According to DFT (PBEsol), InAu2Sb (space group R-3m) (+0.8% uniaxial strain along [1-100]) has a volume of 22.3 Å³/atom.